DFT results

- 2H-MoSe2 [P63/mmc], interstitial Fe: DD-RSH-CAM (remark: this charge state isn't settled) distance from the Fe atom to its nearest neighbour, Se (charge +2) 2.57 Å, distance from the Fe atom to its nearest neighbour, Se (charge 0) 2.57 Å, distance from the Fe atom to its nearest neighbour, Se (charge -2) 2.35 Å